Simulation summary

tetragonal Sc4Cu3Zn (space group P4/mmm, #123); r²SCAN; theoretical band gap Eg 0.0 eV